Calculated properties

compound & symmetry & method & remark & formation energy [eV/atom] \\
\hline
rubidium niobate & R3m, No. 160 & MS-PBEl & - & -2.41 \\
CuAl$_{2}$Se$_{4}$ & P$\bar{4}$2m, No. 111 & LAK & doubtful: it includes the strain energy of another functional's geometry & -0.72 \\
CaY2Pt3 & P4/mmm & OFR2 & doubtful: it includes the strain energy of another functional's geometry & -1.12 \\
BaCu4As2 & Cmmm & MACE-MPA-0 (machine-learned potential) & - & -0.36 \\
TiTa$_{2}$Nb$_{5}$ & I4/mmm, No. 139 & DFT (PBEsol) & - & 0.01 \\
CaAg$_{2}$Se$_{2}$ & I4/mmm, No. 139 & DFT (r2SCAN) & - & -0.85 \\
K$_{2}$SCl$_{4}$ & I4/mmm, No. 139 & WC & - & -1.22 \\
PtPd$_{5}$ & Cmmm, No. 65 & SevenNet-l3i5 (machine-learned potential) & - & -0.02 \\
ordered In$_{0.5}$Ga$_{0.5}$As$_{0.25}$Sb$_{0.75}$ & Pmm2, No. 25 & r²SCAN+D4+SOC & doubtful: it includes the strain energy of another functional's geometry & -0.23 \\
RhGe$_{2}$ & I4/mcm, No. 140 & DFT (PBEsol) & - & -0.38 \\
Ti$_{4}$Mo$_{3}$Rh & Pmmm, No. 47 & MACE-MPA-0 (machine-learned potential) & - & -0.29 \\
RuIr$_{3}$ & I4/mmm, No. 139 & DFT (LDA) & doubtful: it includes the strain energy of another functional's geometry & -0.02 \\